fcc Cu, external pressure of 3 GPa by PBEsol => density of states within about 0.2 eV of the Fermi energy 0.293 states/eV per atom, mean Fermi speed 11.03 10⁵ m/s, melting temperature 1530 K; vs experiment: Cu (fcc, Fm-3m) at ambient pressure: melting point 1083 °C (oxygen-free copper)
Mn2NF (No. 166), at the lattice parameters of Fe2NF by PBEsol => average distance from each atom to its closest neighbor 1.879 Å, Mn-site bond length averaged over the 4 nearest neighbours 1.907 Å
NiHI (No. 194), [0001] axis strained uniaxially by +1.5% by r2SCAN (remark: doubtful) => density of states within about 0.2 eV of the Fermi energy 0.451 states/eV per atom
RuPbS4 (No. 65) by PBE => volume per atom 22.7 Å³/atom
NbCo2Fe3O8 (No. 5) by r2SCAN => maximum spin magnetic moment on a single atom 3.940 μB
ordered CoGe0.5Si0.5 (No. 11) by PBEsol => Co-site bond length averaged over the 10 nearest neighbours 2.521 Å
willemite-II Si3N4, biaxial ε_∥ = +2.4%, (111) plane by PET-OMAD-S (machine-learned potential) => strain energy E_s 19.36 meV per atom, average in-plane normal stress (+ tensile, − compressive) 13.11 GPa
ZrSi3O8 (No. 42), biaxial ε_∥ = +1.5%, (100) plane by CHGNet 0.3.0 (machine-learned potential) => volume per atom 21.2 Å³/atom